First-principles data

m-HfO2, copper-on-hafnium substitution, spin magnetic moments of 2 and 1 μB in charge states +1 and 0, respectively by HSE06 + one-dimensional multiphonon theory (remark: the same atoms are lower as another defect; the spin is unsure; the host also self-traps holes; near or past the s-wave limit, so it only shows fast capture; such values missed their lab check badly, and real capture can be far faster) → hole-capture cross section of the 0 charge state at 300 K, direct multiphonon process 1.5e-15 cm², hole-capture cross section of the 0 charge state at 150 K, direct multiphonon process 5.9e-16 cm², hole-capture cross section of the 0 charge state at 450 K, direct multiphonon process 2.4e-15 cm², direct multiphonon hole capture coefficient at 300 K for the defect in charge state 0 9.9e-09 cm³/s, thermal activation energy of σp near 300 K, hole capture by the defect in charge state 0 0.03 eV
4H-SiC (space group #186), carbon divacancy, C_h–C_k site pair, M(q = +2) = 0 μ_B, M(q = +1) = 1 μ_B by HISS + one-dimensional multiphonon theory with HSE06 coupling (remark: such values missed their lab check badly, and real capture can be far faster) → hole-capture cross section of the +1 charge state at 300 K, direct multiphonon process 4.5e-21 cm²
GaN, palladium-on-gallium substitution, spin magnetic moments of 3 and 2 μB in charge states 0 and -1, respectively by HISS + one-dimensional multiphonon theory with HSE06 coupling (remark: other routes probably dominate; such values missed their lab check badly, and real capture can be far faster) → hole-capture cross section of the -1 charge state at 300 K, direct multiphonon process 3.8e-24 cm²